Calculated properties

We ran PBEsol on CuCoPtNi (No. 47) and found that its atomic volume is 12 Å³/atom.